DFT results

1. magnesium aluminum selenide MgAl2Se4 [Ima2], ordered variant in Ima2: BEEF-vdW relative energy vs. P-42m ordering 28.61 meV/atom